Calculated properties

Compound, Symmetry, Theory, Formation energy from the elements [eV atom⁻¹]
WRe, "Pm-3m, cubic", SevenNet-l3i5 (machine-learned potential), 0.0
NbTa2, "P-3m1, trigonal", PET-OMAD-S (machine-learned potential), 0.0